Simulation summary

Calculations on a defect pair of La at the Zr position and Ti at the Zr position in m-zirconium(IV) oxide (charge -2, spin 1/2, about C1 symmetry, nucleus: Zr with 7 O at 2.06 to 2.23 Å, 3.27 Å from the atom with the most spin) with HSE06 hybrid DFT (remark: hardly checked against measurements for such a metal; the isotropic part is numerically unsure by about 3 MHz; the isotropic part lacks core polarization) yield an isotropic ⁹¹Zr hyperfine coupling a of -2.97 MHz.